DFT results

Compound	Space group	System	Functional	Remark	Result
SnGeSeTe	R3m, rhombohedral	+2% uniaxial strain along [0001]	MACE-MPA-0 (machine-learned potential)	-	energy relative to the unstrained cell 0.540 meV/atom; uniaxial stress, positive in tension 0.308 GPa
MnFeCo₂Ni₄	C2/m, monoclinic	-3.6% uniaxial strain along [001]	DFT (PBEsol)	doubtful	energy relative to the unstrained cell 13.78 meV/atom
rhombohedral Sb	-	-1% biaxial strain in the (0001) plane	DFT (PBE)	-	energy relative to the unstrained cell 1.703 meV/atom; mean in-plane stress, positive in tension -0.827 GPa
LaNi₂P₂	I4/mmm, tetragonal	+2% uniaxial strain along [110], other dimensions held	PET-MAD-S 1.6 (machine-learned potential)	doubtful: it relaxed to a cell whose proportions differ from the given one's by over 8%	energy relative to the unstrained cell 3.643 meV/atom; uniaxial stress, positive in tension 3.629 GPa
theta-Al₂O₃	-	-2% biaxial strain in the (001) plane	rigid-ion Morse (force field)	-	energy relative to the unstrained cell 6.329 meV/atom; mean in-plane stress, positive in tension -5.158 GPa
MnFeNi₆	P4/mmm, tetragonal	+3% uniaxial strain along [001], other dimensions held	SevenNet-0 (machine-learned potential)	-	energy relative to the unstrained cell 6.621 meV/atom; uniaxial stress, positive in tension 6.289 GPa
MgZnSe₂	R3m, rhombohedral	+0.75% biaxial strain in the (0001) plane	DFT-LDA	-	energy relative to the unstrained cell 0.763 meV/atom; mean in-plane stress, positive in tension 0.802 GPa
Bi3SbTe6	R3m	-1% biaxial strain in the (0001) plane	GFN1-xTB (tight binding)	-	energy relative to the unstrained cell 1.105 meV/atom; mean in-plane stress, positive in tension -0.587 GPa
Sr₄HgCdGe₂	R-3m, rhombohedral	-1% biaxial strain in the (11-20) plane	SevenNet-l3i5 (machine-learned potential)	-	energy relative to the unstrained cell 1.004 meV/atom; mean in-plane stress, positive in tension -0.549 GPa
Y₂TaAsO₈	Cm, monoclinic	-2% biaxial strain in the (100) plane	DFT (PBE)	-	energy relative to the unstrained cell 8.855 meV/atom; mean in-plane stress, positive in tension -5.755 GPa
Hf₄ZrN₅	R-3m, rhombohedral	+1% biaxial strain in the (010) plane	PET-OMAD-S (machine-learned potential)	-	energy relative to the unstrained cell 3.465 meV/atom; mean in-plane stress, positive in tension 4.800 GPa
TiAlNb5Ru7	Amm2	+2% uniaxial strain along [010]	PET-OMAD-S (machine-learned potential)	-	energy relative to the unstrained cell 3.881 meV/atom; uniaxial stress, positive in tension 4.064 GPa
InGaAl₂N₄	I-4, tetragonal	+1.2% uniaxial strain along [100]	r2SCAN+D3(BJ)-ATM	-	energy relative to the unstrained cell 0.878 meV/atom; uniaxial stress, positive in tension 2.038 GPa
trigonal BaSi₂	P-3m1, trigonal	-4.5% biaxial strain in the (0001) plane, other dimensions held	PET-MAD-S 1.6 (machine-learned potential)	-	energy relative to the unstrained cell 47.80 meV/atom; mean in-plane stress, positive in tension -7.711 GPa
WMoSSe₃	Cm, monoclinic	+1.8% shear strain between [010] and [100]	GFN1-xTB (tight binding)	-	energy relative to the unstrained cell 0.341 meV/atom; shear stress 0.330 GPa
HfTiS2Se2	-	sheet, +6% biaxial strain in its plane	DFT (PBE)	-	energy relative to the unstrained cell 62.63 meV/atom; mean in-plane stress, positive in tension 4.064 N/m